[r2SCAN ΔSCF] amorphous InGaZnO4, nearest metal to an H on metal at an O vacancy holding two H (charge 0) (remark: not checked against measurements; a learned potential made the glass; some sites aren't minima in HSE06; some sites include a lasting rearrangement of the glass): average Zn 2p binding energy shift for 14 sites occupied by Zn, with respect to the Zn average in the defect-free film = 0.16 eV, lowest shift in Zn 2p core-electron binding energy (ΔCEBE) among 14 zinc sites, measured from the zinc mean in the defect-free film = -0.43 eV, Zn 2p binding energy minus its mean over Zn atoms in the defect-free film, highest of 14 sites where the atom in question is Zn = 0.65 eV, 1-standard-deviation spread of the Zn 2p XPS chemical shift over the 14 sites at which that atom is zinc = 0.30 eV, mean Zn 2p binding-energy shift of the 8 sites coordinated by 3 O and 1 H, referenced to the mean for Zn in the defect-free film = 0.22 eV, mean Zn 2p binding-energy shift of the 3 sites coordinated by 4 O and 1 H, referenced to the mean for Zn in the defect-free film = -0.29 eV